{"compound": "HfPdSi", "space_group": "P-62m", "method": "LDA", "remark": "doubtful: it includes the strain energy of another functional's geometry", "energy difference ΔE with respect to the Pnma phase [meV per atom]": 49.77}
{"compound": "TlAgTe", "space_group": "P-6m2", "method": "LDA", "remark": "doubtful: it includes the strain energy of another functional's geometry", "energy difference ΔE with respect to the Pnma phase [meV per atom]": 57.25}
{"compound": "rutile SnO2", "space_group": "P42/mnm", "method": "RPA@r2SCAN", "energy difference ΔE with respect to the Pnma phase [meV per atom]": -171.5}
{"compound": "HfSi", "space_group": "Cmcm", "method": "vdW-DF3-opt2", "remark": "doubtful: it includes the strain energy of another functional's geometry", "energy difference ΔE with respect to the Pnma phase [meV per atom]": 2.77}